crystal; system; functional; remark; ¹⁷O quadrupole coupling constant (C_Q) [MHz]
amorphous InGaZnO4 of low density (5.53 g/cm³); O atom (bonded to 1 In, 1 Ga and 1 Zn at 1.78 to 2.15 Å), defect-free, quenched sample 4; HSE06 on r2SCAN geometries; "such values missed their lab check; a learned potential made the glass"; 5.55